{"compound": "amorphous In-Ga-Zn oxide (In:Ga:Zn = 1:3:6)", "system": "Ga atom (neighbours O at 1.82, 1.84, 1.85 and 1.89 Å; nearest metal Zn at 2.85 Å; 2.38 Å from the defect) at interstitial H (charge +1; as a hydroxyl; nearest metals Ga at 2.4 Å, Zn at 2.4 Å, Ga at 2.6 Å, In at 2.9 Å and Ga at 3.1 Å)", "method": "r2SCAN ΔSCF", "remark": "not checked against measurements; a learned potential made the glass; without the cell's charged background, about 0.2 eV higher per unit of positive charge", "core-level Ga 2p binding-energy shift (relative to its element's mean in the defect-free film) [eV]": 0.07}
{"compound": "amorphous InGaZnO4 of low density (5.53 g/cm³)", "system": "Ga atom (with a share of the trapped electrons; neighbours O at 1.84, 1.85 and 1.89 Å; nearest metal Zn at 2.57 Å; 1.68 Å from the defect) at an O vacancy (charge 0; the missing O was bonded to 1 In, 1 Ga and 1 Zn; nearest metals Zn at 1.4 Å, Ga at 1.7 Å, In at 1.9 Å, Zn at 2.8 Å and Zn at 3.4 Å)", "method": "HSE06 ΔSCF on r2SCAN geometries", "remark": "not checked against measurements; a learned potential made the glass", "core-level Ga 2p binding-energy shift (relative to its element's mean in the defect-free film) [eV]": -0.51}
{"compound": "amorphous Ga2O3", "system": "Ga atom (with a share of the trapped electrons; neighbours O at 1.85, 1.93 and 1.99 Å; nearest metal Ga at 2.47 Å; 1.46 Å from the defect) at an O vacancy holding one H (charge -1; as H on metal; the missing O was bonded to 4 Ga; nearest metals Ga at 1.2 Å, Ga at 1.5 Å, Ga at 3.2 Å, Ga at 3.4 Å and Ga at 3.4 Å)", "method": "HSE06 ΔSCF on r2SCAN geometries", "remark": "not checked against measurements; a learned potential made the glass; metals trap two of the electrons, and in HSE06 such forms are almost never as stable as charge +1; without the cell's charged background, about 0.2 eV higher per unit of positive charge", "core-level Ga 2p binding-energy shift (relative to its element's mean in the defect-free film) [eV]": -0.13}
{"compound": "amorphous phase of In-Ga-Zn-O with 1:1:2 cation stoichiometry", "system": "Ga atom (neighbours O at 1.89, 1.94, 1.94, 1.95 and 2.13 Å; nearest metal Zn at 2.80 Å; 1.7 Å from the defect) at an O vacancy (charge +2; the missing O was bonded to 2 Ga and 1 Zn; nearest metals Ga at 1.7 Å, Zn at 1.9 Å, Ga at 1.9 Å, Zn at 3.3 Å and In at 3.3 Å)", "method": "HSE06 ΔSCF on r2SCAN geometries", "remark": "not checked against measurements; a learned potential made the glass; the structure isn't a minimum in HSE06; includes a lasting rearrangement of the glass; without the cell's charged background, about 0.2 eV higher per unit of positive charge", "core-level Ga 2p binding-energy shift (relative to its element's mean in the defect-free film) [eV]": 0.48}
{"compound": "amorphous phase of In-Ga-Zn-O with 1:1:4 cation stoichiometry", "system": "nearest metal to an H on metal at interstitial H (charge -1)", "method": "HSE06 ΔSCF on r2SCAN geometries", "remark": "not checked against measurements; a learned potential made the glass; without the cell's charged background, about 0.2 eV higher per unit of positive charge; some sites include a lasting rearrangement of the glass; most sites probably have a lower form", "core-level Ga 2p binding-energy shift (relative to its element's mean in the defect-free film, mean over 4 sites where that is Ga) [eV]": -0.14, "core-level Ga 2p binding-energy shift (relative to its element's mean in the defect-free film, lowest of 4 sites where that is Ga) [eV]": -0.43, "core-level Ga 2p binding-energy shift (relative to its element's mean in the defect-free film, highest of 4 sites where that is Ga) [eV]": 0.35, "core-level Zn 2p binding-energy shift (relative to its element's mean in the defect-free film, mean over 10 sites where that is Zn) [eV]": 0.20, "core-level Zn 2p binding-energy shift (relative to its element's mean in the defect-free film, lowest of 10 sites where that is Zn) [eV]": 0.01, "core-level Zn 2p binding-energy shift (relative to its element's mean in the defect-free film, highest of 10 sites where that is Zn) [eV]": 0.49}
{"compound": "amorphous InGaO_x (In/Ga = 1/1)", "system": "Ga atom (neighbours O at 1.81, 1.82 and 1.86 Å; H at 1.58 Å; nearest metal Ga at 2.88 Å; 1.58 Å from the defect) at an O vacancy holding one H (charge -1; as H on metal; the missing O was bonded to 3 In and 1 Ga; nearest metals In at 2.0 Å, Ga at 2.1 Å, In at 2.2 Å, In at 2.4 Å and Ga at 3.2 Å)", "method": "LAK ΔSCF on r2SCAN geometries", "remark": "not checked against measurements; a learned potential made the glass; it may ionize in a larger cell; metals trap two of the electrons, and in HSE06 such forms are almost never as stable as charge +1; without the cell's charged background, about 0.2 eV higher per unit of positive charge", "core-level Ga 2p binding-energy shift (relative to its element's mean in the defect-free film) [eV]": -0.22}
{"compound": "bixbyite In2O3", "space_group": "Ia-3", "system": "Ga on In's site next to interstitial O, charge +2, on the In site with 6 O at 2.13 to 2.23 Å, atom: Ga with 5 O at 1.89 to 2.01 Å, part of the defect", "method": "PBEsol ΔSCF on r2SCAN geometries", "remark": "such values missed their lab check, which had only other elements", "core-level Ga 2p binding-energy shift (relative to Ga on In's site at charge 0) [eV]": 1.24}
{"compound": "amorphous Al2O3 layer on beta-Ga2O3(-201)", "system": "Ga atom (bonded to 4 O at 1.83 to 1.92 Å; 0.4 Å into the β-Ga2O3 from the interface) in a stack", "method": "r2SCAN ΔSCF on HSE06 geometries", "remark": "atoms' shifts narrowly missed their lab check; one small model of the interface; the glass has partly ordered", "core-level Ga 2p binding-energy shift (relative to the mean line inside the β-Ga2O3) [eV]": 0.26}
{"compound": "ZB gallium arsenide", "system": "complex of N incorporated on the As sublattice and Si incorporated on the Ga sublattice, charge -1, atom: Ga with 1 N at 1.96 Å and 3 As at 2.44 to 2.54 Å, 2.0 Å from the defect", "method": "HSE06 ΔSCF on r2SCAN geometries", "remark": "such values missed their lab check, which had only other elements; one k-point can split like atoms by about 0.3 eV", "core-level Ga 2p binding-energy shift (relative to the perfect crystal) [eV]": -0.10}
{"compound": "amorphous phase of In-Ga-Zn-O with 4:2:3 cation stoichiometry", "system": "Ga atom (with a share of the trapped electrons; neighbours O at 1.86, 1.89 and 1.90 Å; nearest metal In at 2.69 Å; 1.5 Å from the defect) at an O vacancy (charge 0; the missing O was bonded to 1 In, 1 Ga and 1 Zn; nearest metals Ga at 1.5 Å, In at 1.7 Å, Zn at 2.3 Å, In at 3.2 Å and Zn at 3.4 Å)", "method": "LAK ΔSCF on r2SCAN geometries", "remark": "not checked against measurements; a learned potential made the glass", "core-level Ga 2p binding-energy shift (relative to its element's mean in the defect-free film) [eV]": -0.07}
{"compound": "amorphous GaZnO_x (Ga/Zn = 5/1)", "system": "Ga atom (with a share of the trapped electrons; neighbours O at 1.92, 1.97 and 1.98 Å; nearest metal Ga at 2.54 Å; 2.86 Å from the defect) at interstitial H (charge -1; as a hydroxyl; nearest metals Zn at 2.4 Å, Ga at 2.4 Å, Ga at 2.9 Å, Ga at 3.1 Å and Ga at 3.6 Å)", "method": "HSE06 ΔSCF on r2SCAN geometries", "remark": "not checked against measurements; a learned potential made the glass; metals trap two of the electrons, and in HSE06 such forms are almost never as stable as charge +1; includes a lasting rearrangement of the glass; without the cell's charged background, about 0.2 eV higher per unit of positive charge", "core-level Ga 2p binding-energy shift (relative to its element's mean in the defect-free film) [eV]": -1.05}
{"compound": "amorphous phase of In-Ga-Zn-O with 1:3:2 cation stoichiometry", "system": "Ga atom (with a share of the trapped electrons; neighbours O at 1.83, 1.86 and 1.92 Å; nearest metal Ga at 2.40 Å; 1.61 Å from the defect) at an O vacancy holding one H (charge -1; as H on metal; the missing O was bonded to 3 Ga; nearest metals Ga at 1.6 Å, Ga at 1.8 Å, Ga at 2.1 Å, Ga at 3.4 Å and Ga at 3.6 Å)", "method": "HSE06 ΔSCF on r2SCAN geometries", "remark": "not checked against measurements; a learned potential made the glass; metals trap two of the electrons, and in HSE06 such forms are almost never as stable as charge +1; without the cell's charged background, about 0.2 eV higher per unit of positive charge", "core-level Ga 2p binding-energy shift (relative to its element's mean in the defect-free film) [eV]": -1.02}
{"compound": "amorphous phase of In-Ga-Zn-O with 2:3:1 cation stoichiometry", "system": "Ga atom (with a share of the trapped electrons; neighbours O at 1.83, 1.87 and 1.90 Å; nearest metal Ga at 2.59 Å; 1.48 Å from the defect) at an O vacancy (charge 0; the missing O was bonded to 1 In and 2 Ga; nearest metals Ga at 1.5 Å, Ga at 1.5 Å, In at 2.3 Å, Ga at 2.7 Å and Ga at 3.5 Å)", "method": "HSE06 ΔSCF on r2SCAN geometries", "remark": "not checked against measurements; a learned potential made the glass", "core-level Ga 2p binding-energy shift (relative to its element's mean in the defect-free film) [eV]": -0.41}
{"compound": "amorphous phase of In-Ga-Zn-O with 4:1:1 cation stoichiometry", "system": "Ga atom (neighbours O at 1.87, 1.90 and 2.00 Å; H at 1.58 Å; nearest metal In at 3.05 Å; 1.58 Å from the defect) at an O vacancy holding one H (charge +1; as H on metal; the missing O was bonded to 1 In and 2 Ga; nearest metals Ga at 1.8 Å, In at 2.3 Å, Ga at 2.7 Å, In at 3.6 Å and In at 3.6 Å)", "method": "HSE06 ΔSCF on r2SCAN geometries", "remark": "not checked against measurements; a learned potential made the glass; without the cell's charged background, about 0.2 eV higher per unit of positive charge", "core-level Ga 2p binding-energy shift (relative to its element's mean in the defect-free film) [eV]": 0.00}
{"compound": "amorphous GaZnO_x (Ga/Zn = 2/1)", "system": "nearest metal to an H on metal at interstitial H (charge -1)", "method": "LAK ΔSCF on r2SCAN geometries", "remark": "not checked against measurements; a learned potential made the glass; without the cell's charged background, about 0.2 eV higher per unit of positive charge; most sites include a lasting rearrangement of the glass; most sites probably have a lower form", "core-level Ga 2p binding-energy shift (relative to its element's mean in the defect-free film, mean over 4 sites where that is Ga) [eV]": -0.06, "core-level Ga 2p binding-energy shift (relative to its element's mean in the defect-free film, lowest of 4 sites where that is Ga) [eV]": -0.44, "core-level Ga 2p binding-energy shift (relative to its element's mean in the defect-free film, highest of 4 sites where that is Ga) [eV]": 0.22}
{"compound": "SiO2 on the polar faces of GaN", "system": "Ga atom (bonded to 1 H at 1.82 Å and 4 N at 1.97 to 2.02 Å; bonded to the added H; 5.8 Å into the GaN from the interface at the Ga face (0001) of GaN) at interstitial H (charge -1; 5.2 Å into the GaN from the interface at the Ga face (0001) of GaN) in a stack", "method": "HSE06 ΔSCF", "remark": "atoms' shifts narrowly missed their lab check; one small model of the interface", "core-level Ga 2p binding-energy shift (relative to the mean line inside the GaN without the defect) [eV]": -0.69}
{"compound": "amorphous InGaO_x (In/Ga = 3/1)", "system": "Ga atom (neighbours O at 1.78, 1.83, 1.87 and 1.88 Å; nearest metal In at 3.01 Å), sample 4, generated by quenching, no defect introduced", "method": "HSE06 ΔSCF on r2SCAN geometries", "remark": "not checked against measurements; a learned potential made the glass", "core-level Ga 2p binding-energy shift (relative to its element's mean in the defect-free film) [eV]": 0.05}
{"compound": "amorphous In3GaZn2O8 capped with amorphous Al2O3", "system": "Ga atom (bonded to 4 O at 1.81 to 1.90 Å; 4.3 Å into the amorphous In3GaZn2O8 from the interface) in a stack", "method": "PBEsol ΔSCF on HSE06 geometries", "remark": "atoms' shifts narrowly missed their lab check; one small model of the interface", "core-level Ga 2p binding-energy shift (relative to the mean line inside the amorphous In3GaZn2O8) [eV]": 0.18, "initial-state part of the Ga 2p shift (relative to the mean line inside the amorphous In3GaZn2O8) [eV]": 0.17, "final-state (screening) part of the Ga 2p shift (relative to the mean line inside the amorphous In3GaZn2O8) [eV]": 0.01}
{"compound": "amorphous SiO2 layer on beta-Ga2O3(010)", "system": "Ga atom (bonded to 5 O at 1.89 to 2.04 Å; 2.2 Å into the β-Ga2O3 from the interface) in a stack", "method": "HSE06 ΔSCF", "remark": "atoms' shifts narrowly missed their lab check; one small model of the interface", "core-level Ga 2p binding-energy shift (relative to the mean line inside the β-Ga2O3) [eV]": 0.50}
{"compound": "amorphous phase of In-Ga-Zn-O with 2:1:2 cation stoichiometry", "system": "nearest metal to an H on metal at an O vacancy holding one H (charge +1)", "method": "LAK ΔSCF on r2SCAN geometries", "remark": "not checked against measurements; a learned potential made the glass; without the cell's charged background, about 0.2 eV higher per unit of positive charge", "core-level Ga 2p binding-energy shift (relative to its element's mean in the defect-free film, mean over 6 sites where that is Ga) [eV]": 0.29, "core-level Ga 2p binding-energy shift (relative to its element's mean in the defect-free film, lowest of 6 sites where that is Ga) [eV]": 0.11, "core-level Ga 2p binding-energy shift (relative to its element's mean in the defect-free film, highest of 6 sites where that is Ga) [eV]": 0.40}
{"compound": "hexagonal gallium nitride", "system": "Pt in an interstitial position, charge +2, atom: Ga with 3 N at 1.86 to 2.08 Å and 1 Pt at 2.32 Å, 2.3 Å from the defect", "method": "r2SCAN ΔSCF", "remark": "such values missed their lab check, which had only other elements", "core-level Ga 2p binding-energy shift (relative to the perfect crystal) [eV]": 1.39, "initial-state part of the Ga 2p shift (relative to the perfect crystal) [eV]": 1.68, "final-state (screening) part of the Ga 2p shift (relative to the perfect crystal) [eV]": -0.29}
{"compound": "amorphous SiO2 on an amorphous InGaZnO4 substrate (structural model 2)", "system": "Ga atom (bonded to 5 O at 1.82 to 2.17 Å; 5.7 Å into the amorphous InGaZnO4 from the interface) in a stack", "method": "HSE06 ΔSCF", "remark": "atoms' shifts narrowly missed their lab check; one small model of the interface", "core-level Ga 2p binding-energy shift (relative to the mean line inside the amorphous InGaZnO4) [eV]": -0.18}
{"compound": "amorphous phase of In-Ga-Zn-O with 2:2:1 cation stoichiometry", "system": "Ga atom (neighbours O at 1.86, 1.87, 1.89 and 1.91 Å; nearest metal Ga at 2.85 Å; 2.8 Å from the defect) at interstitial H (charge +1; as a hydroxyl; nearest metals Ga at 2.4 Å, Zn at 2.5 Å, Ga at 2.5 Å, Ga at 2.8 Å and In at 2.9 Å)", "method": "HSE06 ΔSCF on r2SCAN geometries", "remark": "not checked against measurements; a learned potential made the glass; includes a lasting rearrangement of the glass; without the cell's charged background, about 0.2 eV higher per unit of positive charge", "core-level Ga 2p binding-energy shift (relative to its element's mean in the defect-free film) [eV]": -0.11}
{"compound": "amorphous In-Ga-Zn oxide (In:Ga:Zn = 1:2:1)", "system": "Ga atom (neighbours O at 1.81, 1.86 and 1.92 Å; H at 1.55 Å; nearest metal Zn at 2.99 Å; 1.55 Å from the defect) at an O vacancy holding one H (charge -1; as H on metal; the missing O was bonded to 3 In and 1 Ga; nearest metals Ga at 2.3 Å, In at 2.3 Å, In at 2.4 Å, In at 2.5 Å and Zn at 3.1 Å)", "method": "r2SCAN ΔSCF", "remark": "not checked against measurements; a learned potential made the glass; it may ionize in a larger cell; metals trap two of the electrons, and in HSE06 such forms are almost never as stable as charge +1; includes a lasting rearrangement of the glass; without the cell's charged background, about 0.2 eV higher per unit of positive charge", "core-level Ga 2p binding-energy shift (relative to its element's mean in the defect-free film) [eV]": -0.09}
{"compound": "amorphous InGaO_x (In/Ga = 1/5)", "system": "Ga atom (with a share of the trapped electrons; neighbours O at 1.98, 2.04, 2.04 and 2.05 Å; nearest metal Ga at 2.56 Å; 1.64 Å from the defect) at an O vacancy (charge 0; the missing O was bonded to 3 Ga; nearest metals Ga at 1.5 Å, Ga at 1.6 Å, Ga at 2.3 Å, In at 3.1 Å and Ga at 3.4 Å)", "method": "HSE06 ΔSCF on r2SCAN geometries", "remark": "not checked against measurements; a learned potential made the glass", "core-level Ga 2p binding-energy shift (relative to its element's mean in the defect-free film) [eV]": -0.05}
{"compound": "amorphous phase of In-Ga-Zn-O with 3:1:2 cation stoichiometry", "system": "Ga atom (neighbours O at 1.83, 1.84, 1.84 and 1.91 Å; nearest metal Zn at 3.03 Å; 2.52 Å from the defect) at interstitial H (charge +1; as a hydroxyl; nearest metals Zn at 2.2 Å, Ga at 2.5 Å, Ga at 2.8 Å, Zn at 2.8 Å and In at 3.0 Å)", "method": "LAK ΔSCF on r2SCAN geometries", "remark": "not checked against measurements; a learned potential made the glass; without the cell's charged background, about 0.2 eV higher per unit of positive charge", "core-level Ga 2p binding-energy shift (relative to its element's mean in the defect-free film) [eV]": 0.22}
{"compound": "Al2O3 on As-terminated GaAs(001)", "system": "Ga atom (bonded to 4 As at 2.44 to 2.51 Å; 2.3 Å into the GaAs from the interface) in a stack", "method": "HSE06 ΔSCF", "remark": "atoms' shifts narrowly missed their lab check; one small model of the interface", "core-level Ga 2p binding-energy shift (relative to the mean line inside the GaAs) [eV]": 0.04}
{"compound": "amorphous phase of In-Ga-Zn-O with 10:1:1 cation stoichiometry", "system": "random atom, defect-free", "method": "HSE06 ΔSCF on r2SCAN geometries", "remark": "not checked against measurements; a learned potential made the glass", "core-level Ga 2p binding-energy shift (relative to its element's mean in the defect-free film, mean over 8 sites) [eV]": 0.10, "core-level Ga 2p binding-energy shift (relative to its element's mean in the defect-free film, lowest of 8 sites) [eV]": -0.08, "core-level Ga 2p binding-energy shift (relative to its element's mean in the defect-free film, highest of 8 sites) [eV]": 0.46, "scatter (1σ) of the core-level Ga 2p binding-energy shift (over 8 sites) [eV]": 0.19, "core-level Ga 2p binding-energy shift (relative to its element's mean in the defect-free film, mean over the 4 sites where it's bonded to 4 O) [eV]": 0.20, "core-level Ga 2p binding-energy shift (relative to its element's mean in the defect-free film, mean over the 4 sites where it's bonded to 5 O) [eV]": 0.00}
{"compound": "amorphous phase of In-Ga-Zn-O with 5:1:6 cation stoichiometry", "system": "Ga atom (neighbours O at 1.89, 1.92, 1.92, 1.98 and 1.99 Å; nearest metal Ga at 3.03 Å), sample 3, generated by quenching, no defect introduced", "method": "r2SCAN ΔSCF", "remark": "not checked against measurements; a learned potential made the glass", "core-level Ga 2p binding-energy shift (relative to its element's mean in the defect-free film) [eV]": 0.05}
{"compound": "amorphous phase of In-Ga-Zn-O with 2:1:3 cation stoichiometry", "system": "Ga atom (neighbours O at 1.86, 1.90, 1.92, 2.03 and 2.05 Å; nearest metal Zn at 2.70 Å; 3.94 Å from the defect) at interstitial H (charge +1; as a hydroxyl; nearest metals Zn at 2.5 Å, In at 2.7 Å, In at 2.7 Å, In at 2.7 Å and Zn at 2.9 Å)", "method": "LAK ΔSCF on r2SCAN geometries", "remark": "not checked against measurements; a learned potential made the glass; includes a lasting rearrangement of the glass; without the cell's charged background, about 0.2 eV higher per unit of positive charge", "core-level Ga 2p binding-energy shift (relative to its element's mean in the defect-free film) [eV]": 0.12}
{"compound": "Al0.25Ga0.75N grown pseudomorphically on GaN(0001)", "system": "Ga atom (bonded to 1 H at 1.84 Å and 4 N at 1.98 to 2.04 Å; bonded to the added H; 4.2 Å into the Al0.25Ga0.75N from the interface at the Ga face (0001) of GaN) (the higher in binding energy of 2 such) at interstitial H (charge -1; 4.8 Å into the Al0.25Ga0.75N from the interface at the Ga face (0001) of GaN) in a stack", "method": "HSE06 ΔSCF", "remark": "atoms' shifts narrowly missed their lab check; one small model of the interface; the alloy is an ordered stand-in", "core-level Ga 2p binding-energy shift (relative to the same atom without the defect) [eV]": -0.70}
{"compound": "amorphous Ga-Zn oxide (Ga:Zn = 1:2)", "system": "Ga atom (neighbours O at 1.87, 1.88 and 1.91 Å; H at 1.52 Å; nearest metal Ga at 3.01 Å; 1.52 Å from the defect) at interstitial H (charge -1; as H on metal; nearest metals Ga at 1.5 Å, Zn at 2.2 Å, Zn at 2.3 Å, Zn at 2.9 Å and Zn at 3.4 Å)", "method": "r2SCAN ΔSCF", "remark": "not checked against measurements; a learned potential made the glass; usually not the lowest form at this charge; without the cell's charged background, about 0.2 eV higher per unit of positive charge", "core-level Ga 2p binding-energy shift (relative to its element's mean in the defect-free film) [eV]": -0.17}